DFT results

According to PBEsol (partly with r2SCAN force constants) + T-matrix and Boltzmann transport, gallium incorporated on the carbon sublattice in 4H-SiC (4H polytype, hexagonal (h) C site, charge +2, 3 unpaired electrons, no free-carrier scattering, averaged over directions) (remark: the same calculation in r2SCAN missed its lab check on dopants that give free carriers; the defect's scattering is probably a little low; leaves out scattering by the defect's spin or reorientation; from a small supercell, whose images affect the defect strongly) has a threshold defect concentration (lowering the lattice thermal conductivity at 300 K by 10%) of 1.3e+18 cm⁻³ and a threshold defect concentration (lowering the lattice thermal conductivity at 300 K by 50%) of 4.1e+19 cm⁻³.